Simulation summary

DFT (r2SCAN) run on amorphous InGaZnO4 (cooled at 3 K/ps), O atom (bonded to 1 In, 1 Ga and 1 Zn; 2.46 Å from the defect) at an O vacancy holding two H (charge +2; as one H on metal and a hydroxyl; the missing O was bonded to 1 In, 1 Ga and 1 Zn; nearest metals In at 2.0 Å, Ga at 2.0 Å, Zn at 2.5 Å, Zn at 2.9 Å and Ga at 2.9 Å) (remark: such values missed their lab check; a learned potential made the glass) finished: ¹⁷O quadrupolar coupling constant C_Q = 3.93 MHz, EFG asymmetry parameter η = 0.39